DFT results

When a free-standing (011) film of 12 cation layers cut from polar orthorhombic (Pca21) ZrO2 (polar axis c, with 3 H2O taken up on each face and 1 × (H⁺ taken off on the positive face and H⁺ added on the negative face) per 38 Å² cell) is calculated with r2SCAN+rVV10 (remark: not checked against measurements), the bond length averaged over cation layer 7 counting inward from the face toward which the polarization points is 2.148 angstrom, the bond length averaged over cation layer 8 counting inward from the face toward which the polarization points is 2.148 angstrom, the bond length averaged over cation layer 9 counting inward from the face toward which the polarization points is 2.148 angstrom, the bond length averaged over cation layer 10 counting inward from the face toward which the polarization points is 2.150 angstrom, the bond length averaged over cation layer 11 counting inward from the face toward which the polarization points is 2.146 angstrom and the bond length averaged over cation layer 12 counting inward from the face toward which the polarization points is 2.132 angstrom.